clean NiSi(010) (Pnma setting, b the shortest axis), F atom (in C2F3O; bonded to C; one of 3 alike) of reacted CF3COOH (split into OH (on Si) and C2F3O (on Ni and Si)), coverage 0.89 per nm²; r2SCAN on r2SCAN+rVV10 geometries (remark: the thin slab distorts; the surface is metastable, as it has a lower form; other products may be lower); ground-state Bader charge of F: -0.67 e; Bader charge of F with the core hole (hole charge included): 0.05 e; Bader electrons gained by the adsorbate upon core-hole creation (overestimates the charge transfer): 0.51; full span of initial-state F 1s XPS shifts within the set of like atoms (highest − lowest): 0.24 eV
monoclinic HfO₂, Al atom occupying a Hf lattice site next to the H interstitial (Al(Hf)–Hᵢ), net spin 1 μB at charge -1 and 0 μB at charge -2, in a metastable form at charge -1; hybrid DFT (HSE06) (remark: one charge is never the lowest (negative U); it has rearranged away from the named sites; one vibration describes it poorly; the host also self-traps holes; such values missed their lab check); spectral width of the emission at T = 0 K (h⁺ capture, initial q = -2): 0.55 eV
anatase TiO₂, F atom occupying an O lattice site next to the H interstitial (F(O)–Hᵢ), charge +2, C1 but nearly Cs symmetry, local vibrational mode: the 2nd highest of 2, a bend or wag of H across its bond to O; DFT (r2SCAN) (remark: the defect's name may not fit its relaxed structure); vibrational frequency in the harmonic approximation: 942 cm⁻¹; harmonic wavenumber after ¹⁶O → ¹⁸O isotopic substitution of one oxygen atom 0.98 Å from the defect's hydrogen: 939 cm⁻¹
a-InGaZnO₄ at a low density of 4.75 g/cm³, Zn atom (bonded to 4 O; 3.96 Å from the defect) at an O vacancy holding two H (charge 0; as two H on metals; the missing O was bonded to 2 In and 1 Ga; nearest metals Ga at 1.7 Å, In at 2.0 Å, In at 2.4 Å, Ga at 3.3 Å and Zn at 3.8 Å); LAK on r2SCAN geometries (remark: such values missed their lab check; a learned potential made the glass); nuclear quadrupole coupling constant C_Q of ⁶⁷Zn: -18.2 MHz
alpha-quartz SiO2 (space group P3221), P on Si's site next to a vacancy of O, net spin 0 μB at charge +3 and 1 μB at charge +2, in a metastable form at charge +2; hybrid DFT (HSE06) (remark: it has rearranged away from the named sites; the pair isn't bound at some charges; an unsure charge correction); triple donor level (2+/3+) above Ev: 3.17 eV; triple donor level (2+/3+) below Ec: 4.65 eV
Ru (space group P63/mmc), close-packed steps (A and B in turn) on the (0001) surface, unreconstructed, one layer high, from the vicinal (01-14) surface with terraces 4.7 Å wide, mean of two alternating steps; RPBE on rescaled PBEsol geometries (remark: the same calculation in r2SCAN+rVV10 missed its lab check); step formation energy E_step per unit cell along the step: 528 meV; step energy per unit length: 193.6 meV/Å
bare Mo(110), Si atom (bonded to N and 3 C) of intact adsorbed SiMe3(NEt2), coverage 0.89 per nm²; RPBE ΔSCF on r2SCAN+rVV10 geometries (remark: its lab check passed, but had no case like this; the hole is probably overscreened in this small cell); binding energy Eb of the silicon 2p3/2 level with respect to the Fermi energy after calibration to one experimental line: 101.31 eV
diamond cubic Si, substitutional Zn impurity next to the F interstitial (Zn(Si)–Fᵢ), charge 0, spin 1/2, about Cs symmetry, nucleus: Si with 4 Si at 2.35 to 2.36 Å, 3.68 Å from the atom with the most spin; r2SCAN on HSE06 geometries; spin density integrated over the atom's Voronoi cell: 0.042 electrons
[Fe(C₃H₄N₂)(OH)(H₂O)₄]²⁺(aq), octahedral, sextet, ligand bound by 1 ring N, protonated at ring N; ligand, in any protonation state: imidazole; B3LYP-D4/C-PCM with no outer waters; Fe–N_ring bond distance: 2.065 Å; length of the Fe–O(H) bond: 1.834 Å; shortest Fe–OH2 bond length: 2.103 Å; maximum Fe–O(water) bond length: 2.167 Å
Sn-alloyed polar Pca2₁ HfO₂ with Sn on 6.25% of cation sites, (111) film at 0% biaxial strain, one quasi-random Hf30Sn2O64 cell; r2SCAN+rVV10; mass density: 10.372 g/cm^3; effective frequency of the polar lattice vibrations: 310 cm⁻¹
pair of neutral Sn and Re atoms in vacuum, lowest electronic state found, positive if the Re end is positive; scalar-relativistic r2SCAN; μ(R = 0.9 Å): 2.12 D; μ(R = 1 Å): 2.42 D; μ(R = 1.1 Å): 2.19 D; μ(R = 1.2 Å): 1.71 D; μ(R = 1.3 Å): 1.26 D; μ(R = 1.4 Å): 0.27 D
gaseous ZrCpH3, name: (cyclopentadienyl)trihydridozirconium; ωB97M-V//ωB97X-D3(BJ); zirconium 4d content of the orbital containing the added electron in the relaxed negative ion: 81 %; carbon 2p content of the orbital containing the added electron in the relaxed negative ion: 15 %; rms radius of the added electron's orbital at the anion equilibrium geometry: 1.8 Å
the gas-phase reaction CaCp2 → CaCp + Cp; ωB97M-V//PBE0-D3(BJ) (remark: not checked against measurements); DH_298 (bond dissociation enthalpy): 401.7 kJ mol⁻¹; ΔGr at 298 K and 1 bar: 347 kJ mol⁻¹; ΔGr at 500 K and 1 bar: 308 kJ mol⁻¹; ΔGr at 700 K and 1 bar: 270 kJ mol⁻¹
the reaction cyclo[CH2CH2CH2CH2CH]* → cyclo[CH2CH2CH2CHCH]* + H* on Si-terminated NiSi2(111); optB88-vdW//rev-vdW-DF2 (remark: not checked against measurements); reaction energy with each species adsorbed separately: 0.36 eV
clean TiN(100) surface, MoO2Cl2 adsorbed on a full inhibitor layer of 3-hexyne (bound by hexyne → C6H9* + ½ H2; 2.8 per nm²), 1.78 nm² cell, gas at 10 Pa; transition-state theory on optB88-vdW//r2SCAN+rVV10 (remark: not checked against measurements; its electronic state is in doubt; with estimated vibrations); log10(equilibrium coverage) of the molecularly adsorbed species at 400 °C, as a fraction of sites and with reactions neglected: 0.0
pair of neutral Mg and Re atoms in vacuum, lowest electronic state found, head-on collision, by centre-of-mass energy; scalar-relativistic PBE0 (remark: not checked against measurements; lacks spin-orbit coupling, which matters here); classical turning point at 1 eV: 2.191 Å; classical turning point at 3 eV: 1.948 Å; classical turning point at 10 eV: 1.605 Å; classical turning point at 30 eV: 1.311 Å; classical turning point at 100 eV: 1.021 Å
amorphous In-Ga-Zn oxide (In:Ga:Zn = 1:1:4), O atom (bonded to 1 In, 1 Ga and 1 Zn; 3.70 Å from the defect) at an O vacancy holding two H (charge 0; as two H on metals; the missing O was bonded to 1 Ga and 2 Zn; nearest metals Zn at 1.8 Å, Zn at 1.9 Å, Ga at 2.4 Å, Zn at 3.3 Å and Ga at 3.3 Å); DFT (r2SCAN) (remark: not checked against measurements; a learned potential made the glass; with the core hole its sign may differ); initial-state oxygen 1s core-electron binding energy minus its mean value in the film without defects: -0.17 eV; initial-state O 1s core-level binding energy shift relative to the same atom in the defect-free structure: 0.04 eV
wurtzite AlN with Sc on 8.33% of the cation sites, (0001) film at +1% biaxial strain, one quasi-random Al44Sc4N48 cell; DFT (r2SCAN) (remark: not checked against measurements); open-circuit longitudinal sound velocity along the c axis: 10.27 km s⁻¹
gas-phase reaction Pd(acac)2 + HF → PdF(acac) + Hacac, acac: acetylacetonato; transition-state theory on ωB97M(2)//PBE0-D3(BJ) (remark: not checked against measurements; the saddle lies below the separated products; the barrier from the reactants' complex may be much higher); log10 of the rate per molecule in s⁻¹ at a co-reactant partial pressure of 100 Pa and 200 °C: -7.8; log10 of the rate per molecule in s⁻¹ at a co-reactant partial pressure of 100 Pa and 300 °C: -4.6; log10 of the rate per molecule in s⁻¹ at a co-reactant partial pressure of 100 Pa and 400 °C: -2.3
gaseous IrBr, name: iridium monobromide; B2GP-PLYP-D3(BJ)//ωB97X-D3(BJ) (remark: not checked against measurements); ionisation energy (vertical): 8.88 eV; IE_ad: 8.84 eV
zinc-blende GeSi, Ru atom occupying a Si lattice site (RuSi), ordered model, neutral, 1e20 defects/cm³; HSE06 (partly with r2SCAN force constants) + T-matrix and Boltzmann transport (remark: the same calculation in r2SCAN missed its lab check; from a small supercell, whose images affect the defect strongly; the real, disordered material conducts heat much less well); average phonon-defect relaxation rate 1/τ at 0.5 THz, mass mismatch only: 0.0098 ns⁻¹; average phonon-defect relaxation rate 1/τ at 1 THz, mass mismatch only: 0.19 ns⁻¹; average phonon-defect relaxation rate 1/τ at 1.5 THz, mass mismatch only: 1.3 ns⁻¹; average phonon-defect relaxation rate 1/τ at 2 THz, mass mismatch only: 8.7 ns⁻¹; average phonon-defect relaxation rate 1/τ at 3 THz, mass mismatch only: 44 ns⁻¹; average phonon-defect relaxation rate 1/τ at 4 THz, mass mismatch only: 20 ns⁻¹
Ti at the Σ9 symmetric tilt GB in fcc Cu with boundary plane (114) and tilt axis [11̄0], substituting for Cu, 0.92 solute atoms per nm²; DFT (r2SCAN) (remark: a lower structure may exist); closest Ti-Cu approach: 2.57 Å; Bader charge qB of the Ti impurity: 1.42 e; extra boundary-normal displacement of the grains compared with the clean boundary (positive = expansion): 0.04 Å
V₂AlC (space group P6₃/mmc), Ru interstitial migration; DFT (r2SCAN); m_Ru, lowest-energy state: 0.0 Bohr magnetons; defect relaxation volume in the ground state: 16.4 Å³; shortest Ru-Al distance in the lowest-energy state: 2.22 Å; shortest Ru-V distance in the lowest-energy state: 2.46 Å
(0001)-oriented 4H-SiC whose topmost Si atoms each carry one OH, reaction OH* + BuSH → SBu* + H2O (BuSH = butanethiol), 0.98 nm² cell; r2SCAN+rVV10 (remark: this method missed its lab check on barriers; a higher saddle may lie on the way; on the hexagonally stacked one of this polytype's two terraces); surface reaction barrier starting from the adsorbed state: 3.19 eV; ETS − E(separated reactants): 2.66 eV